{"compound": "BaRhCuSn2", "space_group": "F222", "method": "DFT-r2SCAN", "lattice parameter a [Å]": 6.595, "unit-cell edge length b [Å]": 6.602, "c-axis lattice parameter [Å]": 11.23, "density ρ [g cm⁻³]": 7.351, "average nearest-neighbour interatomic distance [Å]": 2.828, "mean interatomic distance between copper and its 4 nearest neighbouring atoms [Å]": 2.622}
{"compound": "Cd₂MgS₂Te(112̄0)", "space_group": "P3m1, No. 156", "system": "6.4 Å thick", "method": "HISS+SOC", "EA [eV]": 3.35}
{"compound": "B-Ta2O5", "space_group": "C2/c", "system": "Ge substituting for Ta, 1 in 8", "method": "DFT (LDA)", "remark": "doubtful: it includes the strain energy of another functional's geometry", "ΔE_sub [eV]": 7.63}
{"compound": "N₅Sc₄Y(100)", "space_group": "I4/m, No. 87", "system": "14.4 Å thick", "method": "MS2", "ionization energy [eV]": 3.53}
{"compound": "Ba₂SnZn", "space_group": "Fm3̄m, No. 225", "system": "point defect Sr_Ba, 1 of 16 replaced", "method": "DFT (LDA)", "remark": "doubtful: it includes the strain energy of another functional's geometry", "ΔE_sub [eV]": -0.08}
{"compound": "BiO₄Ta", "space_group": "Pnc2, No. 30", "system": "point defect Sn_Bi, 1 of 4 replaced", "method": "DFT-PBEsol", "calculated largest spacing between adjacent energy levels near the Fermi level [eV]": 1.443, "calculated electronic gap between occupied and empty levels [eV]": 0.026, "measured": "undoped BiO4Ta (phase not stated): band gap 2.6 eV"}
{"compound": "Ca₂CuGa₄Pt₃", "space_group": "P4̄m2, No. 115", "system": "point defect La_Ca, 1 of 8 replaced", "method": "r2SCAN+SOC", "electronic density of states near the Fermi level (within about 0.4 eV) [states/eV per atom]": 0.464}
{"compound": "AlSiY(110)", "space_group": "I4₁md, No. 109", "system": "5.7 Å thick", "method": "DFT-r2SCAN", "calculated energy band gap [eV]": 0.00}
{"compound": "AsAu₂O₈P", "space_group": "C2, No. 5", "method": "DFT-PBEsol", "low-frequency dielectric constant": 6.1}
{"compound": "InNb₈", "space_group": "I4/mmm, No. 139", "method": "DFT-HSE06", "remark": "doubtful: it includes the strain energy of another functional's geometry", "E_f [eV/atom]": -0.02}
{"compound": "GaHf₅Sb₃", "space_group": "P6₃/mcm, No. 193", "system": "point defect Ge_Ga, 1 of 4 replaced", "method": "DFT-HSE06", "electronic density of states near the Fermi level (within about 0.4 eV) [states/eV per atom]": 0.335}
{"compound": "CaMg₃Zn(010)", "space_group": "P2₁/m, No. 11", "system": "4.3 Å thick", "method": "DFT-HSE06", "calculated energy band gap [eV]": 0.00}
{"compound": "AsNiPZr₂", "space_group": "P6₃/mmc, No. 194", "method": "DFT-PBEsol", "remark": "without LO-TO splitting", "highest optical phonon frequency at Γ [cm^-1]": 418}
{"compound": "TiMoCN", "space_group": "P63mc", "system": "S substituting for N, 1 in 8", "method": "DFT-PBEsol", "ΔE_sub [eV]": 0.90}
{"compound": "NbRhSb(110)", "space_group": "F4̄3m, No. 216", "system": "8.7 Å thick", "method": "DFT-HSE06", "calculated lowest direct band-gap energy E_dir [eV]": 0.427, "largest atomic spin magnetic moment [Bohr magnetons]": 0.000}
{"compound": "RhRu₅(100)", "space_group": "C2/m, No. 12", "system": "14.1 Å thick", "method": "DFT-HSE06", "remark": "doubtful: it includes the strain energy of another functional's geometry", "specific surface energy [J m-2]": 3.28}
{"compound": "C₂₄Mo₁₃Si₂Ti₁₃", "space_group": "P1, No. 1", "system": "dopants on mutually distant sites", "method": "DFT-r2SCAN", "closest separation of the Si atom pair [Å]": 3.913}
{"compound": "Mg2GeSiO6", "space_group": "P21/c", "system": "(010) surface, 7.6 Å film", "method": "DFT-PBEsol", "EA [eV]": 3.86}
{"compound": "NaTe", "space_group": "Pbam, No. 55", "method": "DFT-PBEsol", "lattice parameter a [Å]": 4.803, "unit-cell edge length b [Å]": 10.43, "c-axis lattice parameter [Å]": 4.415, "density ρ [g cm⁻³]": 4.521, "average nearest-neighbour interatomic distance [Å]": 3.073, "mean interatomic distance between sodium and its 11 nearest neighbouring atoms [Å]": 3.367}
{"compound": "GaInSe₃(010)", "space_group": "Cc, No. 9", "system": "17.9 Å thick", "method": "r2SCAN+D3(BJ)-ATM", "specific surface energy [J m-2]": 0.46}
{"compound": "MoSb₄V", "space_group": "Cm, No. 8", "system": "point defect W_Mo, 1 of 6 replaced", "method": "mBEEF", "remark": "doubtful: it includes the strain energy of another functional's geometry", "ΔE_sub [eV]": 0.75}
{"compound": "Mo₃S₅Se₅Ta₂", "space_group": "Cm, No. 8", "system": "two-dimensional (2D) nanosheet, number of layers: 1", "method": "HSE06+D3(BJ)", "electronic density of states near the Fermi level (within about 0.2 eV) [states/eV per atom]": 0.280}
{"compound": "Ge₇Nb₁₀(101̄1)", "space_group": "P3̄1m, No. 162", "system": "8.4 Å thick", "method": "DFT-r2SCAN", "specific surface energy [J m-2]": 1.89}
{"compound": "CaMg₅Sn₆(010)", "space_group": "C2/m, No. 12", "system": "21.5 Å thick", "method": "DFT-r2SCAN", "specific surface energy [J m-2]": 0.52}
{"compound": "NbRhPtCu", "space_group": "I-4m2", "system": "Fe substituting for Pt, 1 in 8", "method": "DFT-PBEsol", "electronic density of states near the Fermi level (within about 0.4 eV) [states/eV per atom]": 0.510, "spin polarization near E_F [%]": -12.99, "net spin magnetisation per cell [Bohr magnetons]": 1.357, "largest atomic spin magnetic moment [Bohr magnetons]": 1.664}
{"compound": "AlTe", "space_group": "C2/m, No. 12", "method": "DFT (LDA)", "calculated lowest direct band-gap energy E_dir [eV]": 1.577}
{"compound": "Au₂BaGa₂Hf(112̄0)", "space_group": "P6̄m2, No. 187", "system": "6.7 Å thick", "method": "DFT-r2SCAN", "specific surface energy [J m-2]": 1.19}
{"compound": "Al₂GaHf", "space_group": "I4/mmm, No. 139", "method": "r2SCAN+SOC", "electronic density of states near the Fermi level (within about 0.4 eV) [states/eV per atom]": 0.281}
{"compound": "CrCs₃F₆", "space_group": "Fm3̄m, No. 225", "method": "LDA+U", "net spin moment [μB per atom]": 0.30}
{"compound": "Pd₆YZn₅", "space_group": "Cmmm, No. 65", "method": "PET-MAD-S 1.6 (machine-learned potential)", "lowest optical-branch frequency at the BZ center (negative for an imaginary mode) [cm^-1]": 75.37}
{"compound": "Be₂SSe₄Zn₃(010)", "space_group": "Cm, No. 8", "system": "7.6 Å thick", "method": "DFT-PBEsol", "EA [eV]": 3.28}
{"compound": "Cu₄Ge₄Ta₅", "space_group": "P1̄, No. 2", "system": "neutral point defect Ta_Cu, 26-atom cell, chemical potentials of the pure elements", "method": "SevenNet-l3i5 (machine-learned potential)", "defect formation enthalpy ΔH_f [eV]": 0.83}